First-principles data

When ordered GaP0.2As0.8 (I-4, no. 82) is calculated with DFT (PBEsol), the lowest optical phonon at the zone centre (negative if imaginary) is 89.23 cm⁻¹.
We ran DFT (PBEsol) on Cs2I4Se (I4/mmm, no. 139) (-1.2% (001) biaxial strain) and found that its lowest optical phonon at the zone centre (negative if imaginary) is 13.55 cm⁻¹, its mean electronic relative permittivity is 4.192 and its long-wavelength refractive index (mean over directions) is 2.047.
We ran MACE-MPA-0 (machine-learned potential) on InNi2Sn (Cmcm, no. 63) and found that its lowest optical phonon at the zone centre (negative if imaginary) is 46.13 cm⁻¹.
When LaLi2S3 (P-3m1, no. 164) is calculated with HSE06 hybrid DFT, the lowest optical phonon at the zone centre (negative if imaginary) is -32.13 cm⁻¹.
We ran r2SCAN meta-GGA on Cu2MgO4 (I41/a, no. 88) and found that its lowest optical phonon at the zone centre (negative if imaginary) is 127.7 cm⁻¹, its mean lattice thermal conductivity at 300 K is 6.098 W/(m K), its lattice thermal conductivity across the c axis at 300 K is 6.251 W/(m K), its lattice thermal conductivity along the c axis at 300 K is 5.790 W/(m K) and its mean lattice thermal conductivity at 300 K with a single isotope of each element is 6.152 W/(m K).
When Br2ClI (C2/m, no. 12) (-3% (001) biaxial strain) is calculated with rVV10 (remark: doubtful: it relaxed to a cell whose proportions differ from the given one's by over 8%), the lowest optical phonon at the zone centre (negative if imaginary) is 35.02 cm⁻¹.
When SrAlGaB2O7 (R3) (-1.5% biaxial strain in the (0001) plane) is calculated with r2SCAN meta-GGA, the lowest optical phonon at the zone centre (negative if imaginary) is -40.81 cm⁻¹.
We ran HSE06 hybrid DFT on Cd5Mg2STe6 (R3m, no. 160) ((0001) plane strained biaxially by +2.4%, remaining dimensions unchanged) and found that its lowest optical phonon at the zone centre (negative if imaginary) is 18.51 cm⁻¹.